First-principles data

* monoclinic HfO2, substitutional sulfur on the oxygen site complexed with substitutional titanium on the hafnium site (S_{O}–Ti_{Hf}), O site (4 × Hf, 2.14–2.25 Å), q = 0: r2SCAN meta-GGA q_Bader(O) for one atom 2.1 Å from the defect center -1.25 e, Bader charge of one O atom 2.4 Å from the defect center (lower value of the 2 types at that distance) -1.32 e, Bader charge of one O atom 2.4 Å from the defect center (higher value of the 2 types at that distance) -1.22 e, q_Bader(O) for one atom 2.5 Å from the defect center -1.31 e, q_Bader(O) for one atom 2.6 Å from the defect center -1.33 e, q_Bader(O) for one atom 3.0 Å from the defect center -1.23 e